Calculated properties

ordered NbAs0.5P0.5 (100) (Imm2), 10.0 Å thick by optB88-vdW => density of states within about 0.2 eV of the Fermi level 0.584 states/eV per atom
MgHgS2 (P4/mmm), (110) surface, 13.6 Å film by DFT (r2SCAN) => density of states within about 0.2 eV of the Fermi level 0.160 states/eV per atom
ZrTaSnS6 (Cm), sheet, 1 layer by PBE+D3(BJ) => density of states within about 0.2 eV of the Fermi level 0.243 states/eV per atom
TiNiGe2 (Pmn21), (100) surface, 3.9 Å film by DFT (LDA) => density of states within about 0.2 eV of the Fermi level 0.646 states/eV per atom
HfZrNbN3 (I4mm), (110) surface, 6.7 Å film by DFT-PBEsol => density of states within about 0.2 eV of the Fermi level 0.459 states/eV per atom
Sc3CoC4 (100) (Immm), 6.8 Å thick by DFT-PBEsol => density of states within about 0.2 eV of the Fermi level 0.746 states/eV per atom
PtCuAl4 (100) (I422), 9.1 Å thick by DFT-PBE (remark: doubtful) => density of states within about 0.2 eV of the Fermi level 0.342 states/eV per atom
SrNiO2 (Cmcm), (001) surface, 3.7 Å film by DFT-PBEsol => density of states within about 0.2 eV of the Fermi level 0.748 states/eV per atom, spin polarisation near the Fermi level -95.17 %, largest spin moment on one atom 0.660 μB
Y2C electride (11-20), 5.4 Å thick by DFT-PBE => density of states within about 0.2 eV of the Fermi level 1.125 states/eV per atom
Mg2Ag (I4/mmm), (001) surface, 20.2 Å film by WC (remark: doubtful: the k-mesh, or the interpolation on it, may be too coarse) => density of states within about 0.2 eV of the Fermi level 0.284 states/eV per atom
Cu3Au-type PdCu3 (111), 8.6 Å thick by PW91 => density of states within about 0.2 eV of the Fermi level 0.334 states/eV per atom
6R-TaS2 (R3m) by rev-vdW-DF2 => density of states within about 0.2 eV of the Fermi level 0.545 states/eV per atom